Simulation summary

Ag<sub>3</sub>Gd<sub>3</sub>Ge<sub>2</sub>Si in P-6, No. 174 by PBEsol -> density of states within about 0.4 eV of the Fermi energy 0.337 states/eV per atom, spin polarization ratio near the Fermi energy -31.71 %, largest single-site spin moment (m<sub>max</sub>) 6.997 μB, ΔE<sub>mix</sub> vs. P-62m GdAgSi and P-62m GdAgGe 0.733 meV per atom
Sc<sub>5</sub>Si<sub>3</sub> in P6<sub>3</sub>/mcm, No. 193, Sb incorporated on the Sc sublattice (15-fold site), 1 in 20 by r2SCAN -> density of states within about 0.4 eV of the Fermi energy 0.595 states/eV per atom
AlAsSSi in P3m1, No. 156, atomically thin sheet, 2 layers by MS-PBEl -> calculated band-gap energy 1.3 eV
MgCd6SeTe6 in R3m, Sb substituting for Se, 1 in 4 by r2SCAN -> net spin magnetisation per cell 1 μB, largest single-site spin moment (m<sub>max</sub>) 0.304 μB
Ge<sub>3</sub>Pt<sub>2</sub>W(010) slab in Pmc2<sub>1</sub>, No. 26, 9.3 Å film by r2SCAN+SOC -> WF 4.7 eV
MoRh2Al in P4/mmm, (110) surface, 4.0 Å film by v2-sregTM -> density of states within about 0.2 eV of the Fermi energy 1.104 states/eV per atom
AuGa<sub>2</sub>SnSr(100) slab in Imm2, No. 44, 4.4 Å film by r2SCAN (remark: doubtful) -> density of states within about 0.2 eV of the Fermi energy 0.443 states/eV per atom
O<sub>5</sub>SrTi<sub>2</sub> in C2, No. 5, neutral Ti vacancy (site 3 of 3), 48-atom cell, from the pure elements by HSE06 -> defect formation energy 14.8 eV
HfPo in P63/mmc, (11-20) surface, 5.6 Å film by r2SCAN+SOC -> WF 3.6 eV
Nb<sub>5</sub>Se<sub>4</sub> in I4/m, No. 87, Br incorporated on the Se sublattice, 1 in 12 by LDA (remark: doubtful: it includes the strain energy of another functional's geometry) -> substitution energy 1.2 eV
Ba3Sr in P-6m2 by PBEsol -> density of states within about 0.2 eV of the Fermi energy 1.490 states/eV per atom, mean Fermi speed 1.980 10⁵ m/s
Ga<sub>2</sub>LaSc(110) slab in Fm-3m, No. 225, 7.5 Å film by r2SCAN -> surface energy 1.1 J/m2
Na3MoCl6 in P-31c, V substituting for Mo, 1 in 4 by HSE06 -> calculated E<sub>gap</sub> (HOMO-LUMO) 2.009 eV, net spin magnetisation per cell 11 μB, largest single-site spin moment (m<sub>max</sub>) 2.553 μB
L12 FeNi<sub>3</sub> in Pm-3m, No. 221 by r2SCAN+rVV10 -> density of states within about 0.4 eV of the Fermi energy 0.595 states/eV per atom, spin polarization ratio near the Fermi energy -60.15 %, largest single-site spin moment (m<sub>max</sub>) 3.197 μB; vs expt.: ordered moment 2.97 μB (Cu3Au type (L1_2), for Fe, 298 K, neutron diffraction and magnetization)
Mo<sub>2</sub>Se<sub>3</sub>Te<sub>3</sub>W in Cm, No. 8, atomically thin sheet, 1 layer by HSE06+D3 -> calculated direct gap E<sub>g</sub>,dir 1.823 eV
chalcopyrite AgInTe<sub>2</sub>, Pb incorporated on the In sublattice, 1 in 8 by r2SCAN -> substitution energy 1.0 eV
BaBiCdPSr(100) slab in Cmc2<sub>1</sub>, No. 36, 6.9 Å film by HSE06 -> ionization potential 3.7 eV
perovskite CaO<sub>3</sub>Sn, Bi incorporated on the Sn sublattice, 1 in 8 by PBEsol -> net spin magnetisation per cell 0.947 μB, largest single-site spin moment (m<sub>max</sub>) 0.136 μB
C<sub>6</sub>Hf<sub>4</sub>NbTi in P3m1, No. 156, neutral Nb-on-Ti antisite, 48-atom cell, from the pure elements by r2SCAN -> defect formation energy 0.2 eV
MoNbS<sub>3</sub>Se in Cm, No. 8, atomically thin sheet, 1 layer by TM -> electron affinity (EA) 5.7 eV
BiCa<sub>2</sub>F(001) slab in P2<sub>1</sub>/c, No. 14, 13.8 Å film by PBEsol -> surface energy 0.4 J/m2
A15 GeNb<sub>3</sub> in Pm-3n, No. 223 by revTPSS (remark: doubtful: the average over energy may be far from the value at the Fermi level itself, and can even change the other way) -> density of states within about 0.4 eV of the Fermi energy 1.110 states/eV per atom
As<sub>4</sub>GaIn<sub>5</sub>P<sub>2</sub> in P3m1, No. 156, neutral In-on-P antisite (next to 4 In), 36-atom cell, from the pure elements by MS-PBEl (remark: doubtful: it includes the strain energy of another functional's geometry) -> defect formation energy 2.4 eV
Sc4C2SbTe in P-6m2, neutral Te-on-Sc antisite (site 1 of 2), 32-atom cell by PBEsol -> density of states within about 0.4 eV of the Fermi energy 0.364 states/eV per atom
AgHfZn(11-20) slab in P-6m2, No. 187, 6.8 Å film by HSE06 -> density of states within about 0.2 eV of the Fermi energy 0.637 states/eV per atom
rock-salt ZrN in Fm-3m by HSE06 -> density of states within about 0.4 eV of the Fermi energy 0.275 states/eV per atom
Cu2ZnIn2Se2S3 in Cm by PBEsol -> calculated band-gap energy 0.0 eV
CoCu<sub>2</sub>Ni in R3m, No. 160 by r2SCAN -> density of states within about 0.2 eV of the Fermi energy 0.665 states/eV per atom, mean Fermi speed 4.233 10⁵ m/s, spin polarization ratio near the Fermi energy -57.26 %, largest single-site spin moment (m<sub>max</sub>) 1.965 μB
Ti5Cr2C2N5 in R3m by MACE-MPA-0 (machine-learned potential) -> c<sub>44</sub> 166.9 GPa, Hill-averaged Poisson ratio 0.247
scheelite GdO<sub>4</sub>V(001) slab, 11.3 Å film by PBEsol -> electron affinity (EA) 4.4 eV
CuNiTe in P4/nmm, No. 129 by PBEsol+DMFT -> largest screened d-shell local moment in the paramagnetic phase 0.068 μB, maximum instantaneous local moment of a d shell 0.933 μB, quasiparticle mass enhancement 1/Z 1.246
Cu<sub>2</sub>MnS<sub>4</sub>Zr in Fmm2, No. 42, neutral H interstitial, 32-atom cell by HISS -> calculated widest DOS gap near the Fermi level E<sub>F</sub> 1.570 eV, calculated E<sub>gap</sub> (HOMO-LUMO) 1.570 eV, net spin magnetisation per cell 1 μB, largest single-site spin moment (m<sub>max</sub>) 4.363 μB